orthorhombic Zr<sub>4</sub>CN<sub>3</sub> (Pmmm, No. 47)
functional: MACE-MPA-0 (machine-learned potential)
average volume per atom: 12 Å^3/atom